First-principles data

| Compound | Symmetry | Case | Theory | Remark | Result |
|---|---|---|---|---|---|
| VCu8 | I4/mmm | on the lattice of VRh8 | DFT-PBEsol | - | electronic density of states near the Fermi level (within about 0.2 eV) 0.793 states/eV per atom; spin polarization ratio near the Fermi energy 38.41 %; maximum site-projected spin moment 2.119 Bohr magnetons |
| Fe4Ir2GaGe | P-4m2 | - | DFT-r2SCAN | - | lattice parameter a 4.182 Å; cell parameter along the c axis 5.912 Å; theoretical density 12.05 g/cm^3; nearest-neighbor distance averaged over all atoms 2.554 Å |
| intermetallic SrZrIrAl | #216 | - | DFT-PBEsol | - | elastic stiffness c44 19.70 GPa; Voigt-Reuss-Hill Poisson ratio ν_VRH 0.394; aggregate compressional wave velocity V_P 4.160 km s⁻¹; transverse acoustic velocity v_T in polycrystalline form 1.742 km s⁻¹; θ_D^el 220.0 K |
| intermetallic Co7RhNi2 | #156 | - | SevenNet-l3i5 (machine-learned potential) | - | bulk modulus K 205 GPa |
| intermetallic Mn2Fe4PdNi5 | #25 | - | PET-OMat-S (machine-learned potential) | - | bulk modulus K 148 GPa |
| potassium indium barium bromide KInBa2Br6 | #146 | - | PET-OMAD-S (machine-learned potential) | - | heat of formation -1.86 eV/atom |
| CaAgSe2 | P4/mmm | - | WC | without LO-TO splitting | top zone-centre optical mode 254 1/cm |
| ordered Sn0.125Si0.875 | #115 | fixed GeSi7 cell | GFN1-xTB (tight binding) | - | bulk modulus K 100 GPa |